Relaxed structures from a DFT study of interstitial Cu at the Zn core of the 30° Shockley partial in ZnSe (F-43m)

They can include metastable forms and reference structures, such as a clean host or a free molecule. Learned potentials proposed many of the starting structures, and made any amorphous part.

The defect in the perfect supercell (CuSe288Zn288, charge +3), relaxed in r2SCAN:
577
Lattice="20.8208 -19.63 0 20.8208 19.63 0 0 0 16.0279" pbc="T T T"
Se 20.823 -17.173 0.005
Zn 23.137 -16.356 0.006
Se 16.195 -13.901 0.004
Se 23.135 -13.903 0.004
Zn 18.508 -13.084 0.005
Zn 25.448 -13.088 0.004
Se 11.569 -10.631 0.004
Se 18.508 -10.631 0.004
Se 25.448 -10.634 0.003
Zn 13.882 -9.814 0.005
Zn 20.821 -9.815 0.004
Zn 27.759 -9.818 0.004
Se 13.883 -7.36 0.004
Se 20.822 -7.362 0.003
Se 27.76 -7.363 0.003
Zn 9.259 -6.545 0.005
Zn 16.196 -6.544 0.004
Zn 23.134 -6.545 0.003
Zn 30.069 -6.546 0.005
Se 9.258 -4.09 0.005
Se 16.196 -4.09 0.003
Se 23.135 -4.091 0.003
Se 30.07 -4.092 0.004
Se 37.025 -4.097 0.013
Zn 4.635 -3.271 0.006
Zn 11.572 -3.273 0.004
Zn 18.509 -3.275 0.003
Zn 25.445 -3.274 0.003
Zn 32.373 -3.268 0.011
Se 4.63 -0.818 0.005
Se 11.57 -0.819 0.004
Se 18.51 -0.82 0.003
Se 25.449 -0.82 0.003
Se 32.388 -0.817 0.004
Se 39.332 -0.814 0.007
Zn 0.006 0.008 0.009
Zn 6.945 -0.001 0.005
Zn 13.884 -0.004 0.004
Zn 20.823 -0.005 0.003
Zn 27.759 0 0.004
Zn 34.693 0.013 0.011
Se 20.824 2.45 0.003
Se 6.942 2.454 0.004
Se 13.883 2.451 0.003
Se 27.762 2.453 0.003
Se 34.701 2.46 0.005
Zn 9.256 3.268 0.004
Zn 16.197 3.264 0.003
Zn 23.137 3.266 0.003
Zn 30.073 3.273 0.004
Zn 37.014 3.279 0.006
Se 9.255 5.724 0.003
Se 16.197 5.721 0.003
Se 23.139 5.722 0.004
Se 30.076 5.726 0.004
Zn 11.567 6.537 0.004
Zn 18.51 6.533 0.005
Zn 25.452 6.539 0.004
Zn 32.388 6.546 0.004
Se 11.566 8.993 0.003
Se 18.512 8.991 0.005
Se 25.452 8.995 0.004
Zn 13.877 9.805 0.007
Zn 20.826 9.806 0.005
Zn 27.766 9.812 0.005
Se 13.879 12.263 0.006
Se 20.827 12.264 0.007
Se 27.765 12.268 0.005
Zn 16.187 13.074 0.012
Zn 23.143 13.083 0.006
Se 23.14 15.539 0.006
Zn 18.516 16.37 0.012
Zn 19.666 -16.353 2.008
Se 19.665 -13.902 2.008
Se 26.605 -13.905 2.007
Zn 15.037 -13.083 2.008
Zn 21.978 -13.086 2.008
Se 15.039 -10.631 2.008
Se 21.978 -10.633 2.007
Se 28.917 -10.635 2.006
Zn 10.413 -9.815 2.008
Zn 17.352 -9.814 2.008
Zn 24.29 -9.817 2.007
Se 10.414 -7.361 2.008
Se 17.352 -7.361 2.007
Se 24.291 -7.362 2.006
Se 31.23 -7.364 2.006
Zn 12.727 -6.544 2.008
Zn 19.665 -6.545 2.007
Zn 26.602 -6.546 2.006
Zn 33.537 -6.546 2.006
Se 5.788 -4.091 2.008
Se 12.727 -4.09 2.007
Se 19.666 -4.091 2.006
Se 26.603 -4.091 2.006
Se 33.544 -4.091 2.006
Zn 8.103 -3.273 2.008
Zn 15.04 -3.274 2.007
Zn 21.978 -3.275 2.007
Zn 28.911 -3.271 2.007
Zn 35.851 -3.267 2.008
Se 1.161 -0.817 2.008
Se 8.1 -0.818 2.007
Se 15.04 -0.819 2.006
Se 21.98 -0.821 2.006
Se 28.918 -0.818 2.006
Se 35.859 -0.816 2.007
Zn 3.476 0.002 2.008
Zn 10.414 -0.003 2.008
Zn 17.353 -0.005 2.007
Zn 24.291 -0.003 2.007
Zn 31.227 0.003 2.007
Zn 38.17 0.009 2.008
Se 3.472 2.455 2.008
Se 10.412 2.452 2.007
Se 17.354 2.45 2.006
Se 24.294 2.451 2.006
Se 31.232 2.455 2.007
Se 38.172 2.458 2.008
Zn 5.786 3.271 2.008
Zn 12.726 3.266 2.007
Zn 19.667 3.264 2.006
Zn 26.605 3.269 2.007
Zn 33.541 3.278 2.008
Se 12.725 5.722 2.006
Se 19.668 5.72 2.006
Se 26.608 5.724 2.007
Se 33.545 5.729 2.008
Zn 8.097 6.54 2.007
Zn 15.038 6.534 2.006
Zn 21.982 6.536 2.007
Zn 28.92 6.542 2.008
Se 15.04 8.992 2.006
Se 21.982 8.993 2.007
Se 28.921 8.997 2.007
Zn 10.408 9.81 2.006
Zn 17.352 9.805 2.006
Zn 24.297 9.81 2.007
Se 17.355 12.263 2.007
Se 24.296 12.266 2.007
Zn 19.668 13.083 2.007
Zn 26.611 13.084 2.008
Se 19.67 15.539 2.007
Zn 21.985 16.361 2.008
Se 20.823 -17.173 4.011
Zn 23.137 -16.356 4.011
Se 16.195 -13.901 4.011
Se 23.135 -13.904 4.011
Zn 18.508 -13.084 4.011
Zn 25.448 -13.088 4.011
Se 11.569 -10.631 4.011
Se 18.508 -10.631 4.011
Se 25.448 -10.634 4.01
Zn 13.882 -9.814 4.012
Zn 20.821 -9.815 4.011
Zn 27.759 -9.818 4.01
Se 13.883 -7.36 4.011
Se 20.822 -7.362 4.01
Se 27.76 -7.363 4.009
Zn 9.259 -6.545 4.011
Zn 16.196 -6.544 4.011
Zn 23.134 -6.546 4.01
Zn 30.069 -6.546 4.008
Se 9.258 -4.09 4.011
Se 16.196 -4.09 4.01
Se 23.135 -4.091 4.01
Se 30.07 -4.092 4.009
Se 37.025 -4.097 4.002
Zn 4.635 -3.271 4.01
Zn 11.572 -3.274 4.011
Zn 18.509 -3.275 4.011
Zn 25.445 -3.274 4.01
Zn 32.374 -3.269 4.003
Se 4.63 -0.818 4.011
Se 11.57 -0.819 4.011
Se 18.51 -0.82 4.01
Se 25.449 -0.82 4.01
Se 32.387 -0.817 4.01
Se 39.332 -0.814 4.008
Zn 0.006 0.008 4.007
Zn 6.945 -0.001 4.011
Zn 13.884 -0.004 4.011
Zn 20.823 -0.005 4.01
Zn 27.759 0 4.01
Zn 34.693 0.013 4.003
Se 20.824 2.45 4.009
Se 6.942 2.453 4.011
Se 13.883 2.451 4.01
Se 27.762 2.453 4.01
Se 34.701 2.46 4.01
Zn 9.256 3.268 4.011
Zn 16.197 3.264 4.01
Zn 23.137 3.266 4.01
Zn 30.073 3.273 4.01
Zn 37.014 3.279 4.01
Se 9.255 5.724 4.01
Se 16.197 5.721 4.009
Se 23.138 5.722 4.009
Se 30.076 5.726 4.011
Zn 11.567 6.537 4.009
Zn 18.51 6.533 4.008
Zn 25.452 6.539 4.01
Zn 32.388 6.546 4.011
Se 11.566 8.993 4.009
Se 18.512 8.991 4.008
Se 25.452 8.994 4.01
Zn 13.877 9.804 4.005
Zn 20.826 9.806 4.008
Zn 27.766 9.812 4.011
Se 13.879 12.263 4.007
Se 20.827 12.264 4.007
Se 27.765 12.268 4.01
Zn 16.187 13.074 4.002
Zn 23.143 13.083 4.009
Se 23.14 15.539 4.009
Zn 18.516 16.369 4.003
Zn 35.794 -3.227 5.91
Zn 19.666 -16.352 6.013
Se 19.665 -13.901 6.014
Se 26.605 -13.905 6.014
Zn 15.037 -13.084 6.015
Zn 21.978 -13.085 6.014
Se 15.039 -10.631 6.015
Se 21.978 -10.632 6.014
Se 28.917 -10.635 6.013
Zn 10.413 -9.815 6.015
Zn 17.352 -9.814 6.015
Zn 24.29 -9.817 6.014
Se 10.413 -7.361 6.014
Se 17.352 -7.361 6.014
Se 24.291 -7.362 6.013
Se 31.228 -7.365 6.012
Zn 33.536 -6.555 6.003
Zn 12.727 -6.544 6.015
Zn 19.665 -6.545 6.014
Zn 26.602 -6.545 6.013
Se 5.79 -4.092 6.011
Se 12.726 -4.09 6.014
Se 19.666 -4.091 6.013
Se 26.604 -4.091 6.013
Se 33.529 -4.096 6.014
Zn 8.105 -3.273 6.014
Zn 15.04 -3.274 6.014
Zn 21.978 -3.275 6.014
Zn 28.912 -3.271 6.012
Se 1.161 -0.815 6.011
Se 8.1 -0.818 6.014
Se 15.04 -0.82 6.013
Se 21.98 -0.82 6.013
Se 28.917 -0.818 6.013
Se 35.859 -0.801 6.015
Zn 3.479 0.003 6.013
Zn 10.414 -0.003 6.014
Zn 17.353 -0.005 6.014
Zn 24.291 -0.003 6.013
Zn 31.225 0.005 6.011
Zn 38.178 0.013 6.004
Se 3.472 2.455 6.014
Se 10.412 2.452 6.013
Se 17.353 2.45 6.013
Se 24.293 2.451 6.013
Se 31.231 2.456 6.014
Se 38.172 2.46 6.014
Zn 5.787 3.271 6.014
Zn 12.726 3.266 6.013
Zn 19.667 3.262 6.013
Zn 26.605 3.269 6.014
Zn 33.541 3.277 6.014
Se 12.725 5.722 6.012
Se 19.67 5.719 6.01
Se 26.607 5.724 6.013
Se 33.545 5.729 6.014
Zn 8.097 6.54 6.013
Zn 15.038 6.531 6.011
Zn 21.984 6.534 6.013
Zn 28.92 6.542 6.014
Se 15.037 8.991 6.009
Se 21.984 8.992 6.011
Se 28.921 8.997 6.014
Zn 10.407 9.809 6.011
Zn 17.346 9.799 6.002
Zn 24.299 9.808 6.013
Se 17.36 12.261 6.003
Se 24.297 12.265 6.012
Zn 19.674 13.079 6.004
Zn 26.613 13.083 6.014
Se 19.674 15.535 6.003
Zn 21.989 16.367 6.004
Se 20.823 -17.171 8.018
Zn 23.139 -16.355 8.017
Se 16.195 -13.901 8.018
Se 23.135 -13.903 8.018
Zn 18.508 -13.084 8.018
Zn 25.449 -13.087 8.018
Se 11.569 -10.631 8.018
Se 18.508 -10.632 8.018
Se 25.448 -10.633 8.017
Zn 13.882 -9.814 8.019
Zn 20.821 -9.815 8.018
Zn 27.76 -9.818 8.017
Se 13.883 -7.36 8.018
Se 20.822 -7.362 8.017
Se 27.76 -7.363 8.016
Zn 9.259 -6.545 8.018
Zn 16.196 -6.544 8.018
Zn 23.134 -6.545 8.017
Zn 30.069 -6.546 8.015
Se 9.257 -4.09 8.018
Se 16.196 -4.09 8.017
Se 23.135 -4.091 8.017
Se 30.071 -4.091 8.017
Se 37.001 -4.078 7.991
Zn 4.646 -3.271 8.014
Zn 11.571 -3.274 8.018
Zn 18.509 -3.275 8.018
Zn 25.446 -3.274 8.017
Zn 32.372 -3.262 8.017
Se 4.63 -0.818 8.018
Se 11.57 -0.819 8.017
Se 18.51 -0.82 8.017
Se 25.448 -0.82 8.017
Se 32.384 -0.814 8.017
Se 39.33 -0.802 8.018
Zn 0.01 0.012 8.008
Zn 6.946 0 8.018
Zn 13.884 -0.004 8.017
Zn 20.823 -0.005 8.017
Zn 27.758 0 8.017
Zn 34.686 0.013 8.018
Se 6.942 2.453 8.017
Se 13.883 2.451 8.017
Se 20.824 2.45 8.016
Se 27.762 2.453 8.017
Se 34.701 2.46 8.018
Zn 9.256 3.268 8.017
Zn 16.197 3.263 8.017
Zn 23.137 3.265 8.017
Zn 30.073 3.273 8.017
Zn 37.014 3.279 8.017
Se 9.254 5.723 8.017
Se 16.196 5.721 8.016
Se 23.139 5.721 8.016
Se 30.076 5.727 8.018
Zn 11.566 6.535 8.015
Zn 18.513 6.522 8.012
Zn 25.452 6.538 8.017
Zn 32.388 6.545 8.018
Se 11.565 8.993 8.016
Se 18.518 8.988 8.003
Se 25.453 8.994 8.016
Zn 13.874 9.8 8.005
Zn 20.838 9.8 8.017
Zn 27.767 9.812 8.018
Se 13.868 12.262 8.017
Se 20.831 12.261 8.006
Se 27.765 12.267 8.018
Zn 16.167 13.045 7.971
Zn 23.153 13.075 8.018
Se 23.145 15.534 8.005
Zn 18.537 16.399 7.97
Zn 19.667 -16.352 10.022
Se 19.665 -13.902 10.022
Se 26.605 -13.904 10.021
Zn 15.037 -13.084 10.022
Zn 21.979 -13.085 10.022
Se 15.039 -10.631 10.021
Se 21.978 -10.632 10.021
Se 28.917 -10.635 10.02
Zn 10.414 -9.815 10.022
Zn 17.352 -9.814 10.022
Zn 24.291 -9.816 10.021
Se 10.413 -7.361 10.022
Se 17.352 -7.361 10.021
Se 24.291 -7.362 10.02
Se 31.227 -7.365 10.02
Zn 12.727 -6.544 10.022
Zn 19.665 -6.545 10.021
Zn 26.602 -6.545 10.021
Zn 33.531 -6.55 10.02
Se 5.787 -4.091 10.022
Se 12.726 -4.09 10.021
Se 19.666 -4.091 10.02
Se 26.603 -4.091 10.02
Se 33.531 -4.094 10.021
Zn 8.104 -3.273 10.022
Zn 15.04 -3.274 10.021
Zn 21.978 -3.275 10.021
Zn 28.911 -3.271 10.021
Zn 35.803 -3.232 10.021
Se 1.158 -0.802 10.022
Se 8.099 -0.819 10.021
Se 15.04 -0.819 10.021
Se 21.98 -0.82 10.02
Se 28.916 -0.818 10.02
Se 35.858 -0.802 10.021
Zn 3.485 0.01 10.022
Zn 10.414 -0.003 10.021
Zn 17.353 -0.005 10.021
Zn 24.291 -0.003 10.021
Zn 31.222 0.006 10.021
Zn 38.172 0.017 10.022
Se 3.473 2.459 10.021
Se 10.411 2.452 10.021
Se 17.354 2.451 10.02
Se 24.293 2.451 10.02
Se 31.231 2.457 10.021
Se 38.172 2.461 10.022
Zn 5.788 3.272 10.022
Zn 12.725 3.263 10.021
Zn 19.667 3.263 10.02
Zn 26.605 3.269 10.021
Zn 33.541 3.278 10.022
Se 12.721 5.72 10.02
Se 19.668 5.721 10.02
Se 26.607 5.724 10.021
Se 33.545 5.729 10.021
Zn 8.098 6.54 10.021
Zn 15.033 6.522 10.02
Zn 21.984 6.531 10.021
Zn 28.92 6.542 10.021
Se 15.023 8.988 10.02
Se 21.986 8.991 10.021
Se 28.921 8.997 10.021
Zn 17.353 9.67 10.021
Zn 10.407 9.809 10.02
Zn 24.302 9.806 10.021
Se 17.352 12.228 10.021
Se 24.299 12.264 10.021
Zn 19.721 13.045 10.021
Zn 26.616 13.084 10.022
Cu 17.355 14.71 10.026
Se 19.699 15.552 10.02
Zn 22.107 16.402 10.023
Se 20.823 -17.171 12.026
Zn 23.139 -16.355 12.027
Se 16.195 -13.901 12.025
Se 23.135 -13.903 12.025
Zn 18.508 -13.084 12.026
Zn 25.449 -13.087 12.025
Se 11.569 -10.631 12.025
Se 18.508 -10.631 12.025
Se 25.448 -10.633 12.024
Zn 13.882 -9.814 12.025
Zn 20.821 -9.815 12.025
Zn 27.759 -9.818 12.024
Se 13.883 -7.36 12.025
Se 20.822 -7.362 12.024
Se 27.76 -7.363 12.024
Zn 9.259 -6.545 12.026
Zn 16.196 -6.544 12.025
Zn 23.134 -6.545 12.024
Zn 30.069 -6.546 12.025
Se 9.257 -4.09 12.025
Se 16.196 -4.09 12.024
Se 23.135 -4.091 12.024
Se 30.07 -4.091 12.024
Zn 4.646 -3.271 12.03
Zn 11.571 -3.274 12.025
Zn 18.509 -3.275 12.024
Zn 25.446 -3.274 12.024
Zn 32.372 -3.262 12.025
Se 4.63 -0.818 12.025
Se 11.57 -0.819 12.024
Se 18.51 -0.82 12.024
Se 25.448 -0.82 12.024
Se 32.384 -0.814 12.024
Se 39.33 -0.802 12.025
Zn 0.009 0.012 12.037
Zn 6.946 0 12.026
Zn 13.884 -0.004 12.025
Zn 20.823 -0.005 12.024
Zn 27.759 0 12.025
Zn 34.687 0.013 12.025
Se 6.942 2.453 12.025
Se 13.883 2.451 12.024
Se 20.824 2.45 12.023
Se 27.762 2.453 12.024
Se 34.701 2.46 12.025
Zn 9.256 3.268 12.025
Zn 16.197 3.263 12.024
Zn 23.137 3.266 12.024
Zn 30.073 3.274 12.025
Zn 37.014 3.279 12.027
Se 9.254 5.723 12.024
Se 16.196 5.721 12.024
Se 23.138 5.721 12.024
Se 30.076 5.727 12.025
Zn 11.566 6.535 12.026
Zn 18.513 6.521 12.029
Zn 25.452 6.538 12.025
Zn 32.388 6.545 12.026
Se 11.565 8.993 12.024
Se 18.519 8.987 12.038
Se 25.453 8.994 12.026
Zn 13.874 9.8 12.035
Zn 20.838 9.8 12.025
Zn 27.767 9.812 12.025
Se 13.868 12.262 12.024
Se 20.831 12.261 12.036
Se 27.765 12.268 12.025
Zn 23.153 13.074 12.025
Se 23.145 15.533 12.039
Se 36.999 -4.078 12.052
Zn 16.167 13.045 12.072
Zn 18.536 16.398 12.072
Zn 19.666 -16.352 14.031
Se 19.665 -13.901 14.029
Se 26.605 -13.905 14.028
Zn 15.037 -13.083 14.029
Zn 21.978 -13.085 14.029
Se 15.039 -10.631 14.028
Se 21.978 -10.632 14.028
Se 28.917 -10.635 14.027
Zn 10.413 -9.815 14.029
Zn 17.352 -9.814 14.029
Zn 24.291 -9.816 14.028
Se 10.413 -7.361 14.029
Se 17.352 -7.361 14.028
Se 24.291 -7.362 14.027
Se 31.228 -7.365 14.028
Zn 33.535 -6.555 14.038
Zn 12.727 -6.544 14.029
Zn 19.665 -6.545 14.028
Zn 26.602 -6.545 14.028
Se 5.79 -4.091 14.032
Se 12.727 -4.09 14.028
Se 19.666 -4.091 14.027
Se 26.604 -4.091 14.027
Se 33.529 -4.096 14.027
Zn 8.105 -3.273 14.03
Zn 15.04 -3.274 14.028
Zn 21.978 -3.275 14.027
Zn 28.912 -3.271 14.029
Se 1.161 -0.814 14.032
Se 8.1 -0.818 14.028
Se 15.04 -0.819 14.027
Se 21.98 -0.82 14.027
Se 28.917 -0.818 14.028
Se 35.859 -0.801 14.027
Zn 3.479 0.004 14.031
Zn 10.414 -0.003 14.029
Zn 17.353 -0.005 14.028
Zn 24.291 -0.003 14.028
Zn 31.225 0.005 14.031
Zn 38.178 0.013 14.039
Se 3.472 2.455 14.029
Se 10.412 2.452 14.028
Se 17.354 2.45 14.027
Se 24.293 2.451 14.027
Se 31.231 2.456 14.028
Se 38.172 2.46 14.029
Zn 5.787 3.271 14.029
Zn 12.726 3.266 14.028
Zn 19.668 3.262 14.028
Zn 26.605 3.269 14.028
Zn 33.541 3.277 14.03
Se 12.725 5.722 14.027
Se 19.67 5.719 14.03
Se 26.607 5.724 14.028
Se 33.545 5.729 14.029
Zn 8.097 6.54 14.028
Zn 15.038 6.531 14.029
Zn 21.984 6.534 14.028
Zn 28.92 6.542 14.029
Se 15.037 8.991 14.03
Se 21.984 8.992 14.03
Se 28.921 8.997 14.029
Zn 10.407 9.809 14.029
Zn 17.346 9.799 14.039
Zn 24.299 9.808 14.03
Se 17.36 12.261 14.039
Se 24.297 12.265 14.031
Zn 19.674 13.079 14.039
Zn 26.613 13.083 14.03
Se 19.674 15.535 14.039
Zn 21.989 16.368 14.04
Zn 35.794 -3.227 14.135
